Computed values

r²SCAN with HSE06 band edges run on RuTe2 (Pa-3, #205), Se_Te, in the growth that favours it most finished: formation energy (EF = Eg/2) = 0.23 eV
r²SCAN with HSE06 band edges run on Sr2TaN3 (Cmc2_1, #36), O_N, site 8b at 0.14 0.2 0.53, in the growth that favours it most (remark: further charges may be stable) finished: formation energy (EF = Eg/2) = -0.22 eV